| Crystal | Theory | Remark | Exchange-mechanism migration barrier of the adatom at the surface [eV] |
|---|---|---|---|
| a single Mo adatom on Al(111) with Pt in a quarter of its top layer | GGA-PBEsol | not checked against measurements; the search for paths was incomplete; a lower site may have been missed; the adatom is metastable, as it's lower once it enters or rearranges the surface; it may sink or react before it hops; a saddle lies slightly off the traced path; the added element's arrangement is assumed | 0.005 |
| Co monomer on Cu(100) with a quarter of the first-layer atoms replaced by Cr | GGA-PBEsol | not checked against measurements; the added element's arrangement is assumed | 0.859 |
| single ruthenium adatom on two pseudomorphic layers of Ag on Ru(0001) | r²SCAN+rVV10 | not checked against measurements; the adatom is only metastable, as it can enter the surface; the adatom is metastable, as it's lower once it enters or rearranges the surface; a lower route may have been missed; the added element's arrangement is assumed | 0.626 |